Computed values

Crystal & Symmetry & Case & Method & Remark & Result \\
\hline
In-Zn-O in the amorphous phase (In:Zn at. ratio 1:2) & - & O atom (neighbours Zn at 2.02 Å (which has 4 O), In at 2.09 Å (6 O), In at 2.11 Å (4 O), Zn at 2.15 Å (5 O); 2.71 Å from the defect) at an O vacancy (charge +1; the missing O was bonded to 4 In; nearest metals In at 1.9 Å, In at 2.1 Å, In at 2.5 Å, Zn at 2.9 Å and In at 2.9 Å) & HSE06 on r²SCAN geometries & not checked against measurements; a learned potential made the glass; it may ionize in a larger cell; this form is never the stable one in HSE06 & isotropic hyperfine interaction constant of the ¹⁷O nucleus -62.8 MHz; ¹⁷O HFC tensor principal value of least magnitude -52.5 MHz; ¹⁷O hyperfine tensor eigenvalue of second-largest magnitude -52.6 MHz; largest-magnitude principal value of the ¹⁷O hyperfine tensor -83.4 MHz \\
CrB-type NiB & - & r2SCAN structure, axes a < c < b & r²SCAN & - & ballistic-limit conductance per cross-sectional area, current crossing the (111) plane 0.677 ×10¹⁵ S/m² \\
Al/Rh-terminated RhAl(110) with one outermost Al atom replaced by P & - & - & rev-vdW-DF2 & - & h_P above the clean-surface top atomic plane -0.05 angstrom; displacement Δr of P from its nominal lattice site 0.05 angstrom; P–Rh NN distance 2.49 angstrom; P–Al NN distance 3.02 angstrom; Bader net atomic charge Q(P) -0.19 e; largest shift in a host atom's position 0.10 angstrom \\
β-Si3N4 & P63/m & C on N's site, 2c (on the threefold axis) N site, charge -1, no free-carrier scattering, averaged over directions & PBEsol (partly with r²SCAN force constants) + T-matrix and Boltzmann transport & the same calculation in r2SCAN missed its lab check on dopants that give free carriers; the defect's scattering is probably a little low; the change in the bonds probably reaches beyond the atoms calculated; this method makes the pure crystal's conductivity far too high; a defect's relative effect may be much too large & defect concentration giving Δκ$_L$/κ$_L$,0 = −10% at 300 K 7.4e+19 cm⁻³ \\